Computed values

## F on a 3-fold site next to a pair of Sc atoms in a 2.3 nm HfO2 film over a 1 nm SiO2 interfacial layer with a +0.2 V dipole layer
VASP (PBEsol, Makov-Payne) results
binding energy: 0.825 eV
common logarithm of the drift in threshold voltage in mV: -1.23
log₁₀ JG (A cm⁻²): -2.42
log₁₀ of the random telegraph noise (RTN) in µV: 1.90

## Pd/Pd(100) at −2% strain, 358 K and 0.001 ML/s
VASP (PBE) results
E_diff (terrace): 0.698 eV
log₁₀(N_isl/cm⁻²): 12.32
exposed seed fraction at a nominal coverage of 1 ML: 32.7 %
fraction of atoms exchanged into the seed layer: 0.0 %